{"formula": "clean C54 TiSi2(001) surface", "case": "Ti atom (in Cl3Ti; bonded to 3 Cl, and to 2 Si and 2 Ti of the surface) of reacted TiCl4 (split into Cl3Ti (on Si and Ti) and Cl (on Ti)), adsorbed at a surface density of 0.64 × 10¹⁴ per cm²", "xc": "r2SCAN+rVV10", "remark": "the thin slab distorts; the surface is metastable, as it has a lower form; other products may be lower", "minimum bond distance r_min(Ti–Cl) [Å]": 2.35, "longest Ti–Cl bond length [Å]": 2.51, "shortest adsorbate–surface Ti–Si distance [Å]": 2.38, "d_max(Ti–Si) to the surface [Å]": 2.59, "shortest bond length Ti-Ti (to the surface) [Å]": 3.05, "longest bond length Ti-Ti (to the surface) [Å]": 3.09}
{"formula": "clean (110)-oriented RuAl surface", "case": "Ti atom (bonded to 4 Cl, and to Ru of the surface) of intact adsorbed TiCl4, adsorbed at a surface density of 1.00 × 10¹⁴ per cm²", "xc": "r2SCAN+rVV10", "remark": "partly dissociated, with a bond stretched by over 18%; at best metastable, as a reacted form is lower", "minimum bond distance r_min(Ti–Cl) [Å]": 2.39, "longest Ti–Cl bond length [Å]": 2.60, "bond length between adsorbate Ti and surface Ru [Å]": 2.11, "height z (z = 0 at the top heavy atom of the adsorbate-free surface) [Å]": 1.9}